First-principles data

We ran rVV10 on a neutral In vacancy defect (site 5 of 5) in Ga$_{3}$In$_{5}$Te$_{4}$Se$_{4}$ in No. 8 (pure-element reservoirs, 48-atom supercell) (remark: doubtful: this method may have relaxed the cell to another structure than the given one) and found that its defect formation energy is 2.7 eV.

We ran PET-MAD-S 1.6 (machine-learned potential) on a neutral Ir vacancy defect (site 1 of 2) in PdIr$_{4}$Y$_{5}$ in No. 123 (pure-element reservoirs, 40-atom supercell) and found that its defect formation energy is 1.3 eV.

When a neutral monovacancy (site 2 of 2) in iridium in No. 12 (pure-element reservoirs, 27-atom supercell) is calculated with GAM (remark: doubtful: it includes the strain energy of another functional's geometry), the defect formation energy is 2.4 eV.

We ran OFR2 on a neutral Ni vacancy defect in NiPdScMg in No. 216 (pure-element reservoirs, 32-atom supercell) (remark: doubtful: it includes the strain energy of another functional's geometry) and found that its defect formation energy is 0.7 eV.

We ran GGA-PBEsol on a neutral Gd vacancy defect in Gd$_{2}$CaO$_{4}$ in No. 227 (pure-element reservoirs, 28-atom supercell) and found that its defect formation energy is 11.9 eV.

When a neutral Pt vacancy defect in PdPt in No. 187 (supercell size: 36 atoms, chemical potential limit: Pt-rich) is calculated with optPBE-vdW (remark: doubtful: it includes the strain energy of another functional's geometry), the defect formation energy is 1.0 eV.

When a neutral H interstitial in Na3FeF6 in P21/c (40-atom cell, from the pure elements) is calculated with HSE (remark: doubtful: it includes the strain energy of another functional's geometry), the defect formation energy is 1.1 eV.

We ran GGA-PBEsol on a neutral La vacancy defect in In$_{2}$Ru$_{2}$LaB in No. 123 (pure-element reservoirs, 24-atom supercell) and found that its defect formation energy is 3.2 eV.

When a neutral Co antisite on the Ge site (site 3 of 3) in Co$_{8}$Ge$_{5}$Si$_{3}$ in No. 146 (pure-element reservoirs, 32-atom supercell) is calculated with GGA-PBEsol, the defect formation energy is 1.3 eV.

When a neutral O vacancy defect (next to 5 Li and 1 Ta) in lithium orthotantalate in No. 217 (pure-element reservoirs, 32-atom supercell) is calculated with LAK (remark: doubtful: it includes the strain energy of another functional's geometry), the defect formation energy is 7.3 eV.

When a neutral Ca vacancy defect in pyrochlore calcium pyroantimonate (pure-element reservoirs, 44-atom supercell) is calculated with MACE-MPA-0 (machine-learned potential), the defect formation energy is 9.1 eV.

We ran PET-OMAD-S (machine-learned potential) on a neutral Se vacancy (site 1 of 3) in Cd3ZnSe3Te in Pm (32-atom cell, from the pure elements) and found that its defect formation energy is 2.7 eV.

When a neutral In vacancy (next to 2 N and 2 P) in In2Al2N3P in Pm (under -2.4% of biaxial strain in the (001) plane (on the ordered crystal's own axes), 32-atom cell, from the pure elements) is calculated with GGA-PBEsol, the defect formation energy is -1.2 eV.

When a neutral Mo vacancy defect (site 2 of 2) in MoWS$_{3}$Se in No. 44 (pure-element reservoirs, 24-atom supercell) is calculated with r2SCAN+D3(BJ), the defect formation energy is 7.1 eV.

We ran PET-MAD-S 1.6 (machine-learned potential) on a neutral Bi interstitial in BiBa$_{4}$Se$_{2}$ in No. 141 (pure-element reservoirs, 28-atom supercell) and found that its defect formation energy is -2.2 eV.

When a neutral O interstitial in Sn$_{2}$CaSb in No. 123 (pure-element reservoirs, 32-atom supercell) is calculated with BLYP (remark: doubtful: it includes the strain energy of another functional's geometry), the defect formation energy is -2.0 eV.